First-principles data

According to PBE, Ba2FeNbO6 [P4/mmm, No. 123] ((001) plane strained biaxially by -3%) (remark: doubtful) has a total energy per atom referenced to zero strain of 21.39 meV/atom.
At the revTPSS level, LiScSTe [Pmm2, No. 25] ((001) plane strained biaxially by -1%) shows a total energy per atom referenced to zero strain of 2.041 meV/atom and a mean in-plane stress σ_∥ (positive = tensile) of -1.295 GPa.